{"compound": "AgTiTeO6", "space_group": "C2/c", "method": "DFT-HSE06", "calculated least direct gap [eV]": 2.03, "calculated band gap with spin-orbit coupling [eV]": 1.89}
{"compound": "AmRa2F8", "space_group": "C2/m", "method": "DFT-r2SCAN", "sizes of spin moments (with spin-orbit coupling, Am) [μB]": 4.34, "net spin moment (with spin-orbit coupling) [μB per formula unit]": 4.84}
{"compound": "Cr2FeKO8", "space_group": "P-3", "method": "DFT-HSE06", "calculated band gap [eV]": 3.27}
{"compound": "C6H2Br2ClF", "space_group": "P2_1/c", "method": "r²SCAN+rVV10", "mean Bader charge (C) [e]": 0.11, "mean Bader charge (H) [e]": 0.12, "mean Bader charge (Br) [e]": -0.03, "mean Bader charge (Cl) [e]": -0.19, "mean Bader charge (F) [e]": -0.68}
{"compound": "C3H5CuN4S", "space_group": "P2_1/c", "method": "r²SCAN+rVV10", "energy above hull [meV/atom]": 279, "cohesive energy [eV/atom]": 4.33, "density [g/cm³]": 2.26}
{"compound": "C10H16B2N2O2", "space_group": "C2/c", "method": "r²SCAN+rVV10", "energy above hull [meV/atom]": 231, "cohesive energy [eV/atom]": 4.74, "density [g/cm³]": 1.31}
{"compound": "TiTe", "space_group": "P63/mmc", "method": "DFT-r2SCAN", "interband ε2 (3 eV)": 6.6, "interband ε2 (5 eV)": 8.9}
{"compound": "rhombohedral pyrochlore Zn2La3Sb3O14", "method": "DFT-r2SCAN", "distance to the next valence band [eV]": 0.00}
{"compound": "Ga3ZnAu4Ba2", "space_group": "P-4m2", "method": "DFT-r2SCAN", "states at the Fermi level per eV per atom of its element (Ba 5d)": 0.85, "states at the Fermi level per eV per atom of its element (Au 5d)": 0.11, "states at the Fermi level per eV per atom of its element (Zn 3d)": 0.009, "states at the Fermi level per eV per atom of its element (Ga 4s)": 0.067, "states at the Fermi level per eV per atom of its element (Ga 4p)": 0.95}
{"compound": "V2GaO4", "space_group": "I4_1/amd", "method": "DFT-HSE06", "sizes of the largest moments within atomic spheres (V) [μB]": 1.83}
{"compound": "RuHfSc4", "space_group": "P4/mmm", "method": "DFT-r2SCAN", "volume [Å³ per atom]": 21.9}
{"compound": "Au7ZnAl2", "space_group": "I4/mmm", "method": "DFT-r2SCAN", "mean Bader charge (Au) [e]": -0.70, "mean Bader charge (Zn) [e]": 0.70, "mean Bader charge (Al) [e]": 2.08}